Calculated properties

ωB97X-D3(BJ) gives gaseous InCl3(OMe2)⁻ (doublet, anion of: trichloro(dimethyl ether)indium) a shortest In-Cl distance (center to ligand) of 2.491 Å, a longest In-Cl distance (center to ligand) of 2.516 Å, a In-O distance of 2.545 Å, a smallest Cl-In-Cl angle of 116 degrees, a largest Cl-In-Cl angle of 118 degrees and a smallest Cl-In-O angle of 78 degrees.

ωB97X-D3(BJ) gives gaseous InCl3(CO)⁺ (doublet, cation of: carbonyltrichloroindium) a shortest In-Cl distance (center to ligand) of 2.232 Å, a longest In-Cl distance (center to ligand) of 2.379 Å, a In-C distance of 2.434 Å, a smallest C-In-Cl angle of 97 degrees, a largest C-In-Cl angle of 104 degrees and a smallest Cl-In-Cl angle of 69 degrees.